Simulation summary

gas-phase dissociative electron attachment e⁻ + GaMe(NMe3) → Ga(NMe3) + CH3⁻ by PBE0-D3(BJ)//ωB97X-D3(BJ) (remark: not checked against measurements) → thermochemical threshold at 0 K 2.61 eV
dissociative electron attachment to gas-phase CoHCl yielding H⁻ and CoCl by CCSD(T)//ωB97X-D3(BJ) (remark: not checked against measurements; spin-contaminated) → thermochemical threshold at 0 K 2.14 eV
electron attachment to an isolated B(SiH3)3 molecule with dissociation into neutral B(SiH3)2 and the SiH3⁻ anion by B2GP-PLYP-D3(BJ)//ωB97X-D3(BJ) (remark: not checked against measurements) → thermochemical threshold at 0 K 2.20 eV
the gas-phase dissociative electron attachment e⁻ + (SiH3)2O → SiH2(OSiH3)⁻ + H by r2SCAN-D4//ωB97X-D3(BJ) (remark: not checked against measurements) → thermochemical threshold at 0 K 2.40 eV